With DFT-PBE, we obtain for SnGeO4 [#31] ((010)-plane biaxial strain: +2%) a directionally averaged hole effective mass (harmonic mean) of 3.113 m0 and an average in-plane normal stress (+ tensile, − compressive) of 5.509 GPa.
Calculations on LiAlTi2O6 [Pmm2] (at 9 GPa) with DFT-PBE (remark: doubtful) yield a directionally averaged hole effective mass (harmonic mean) of 1.436 m0.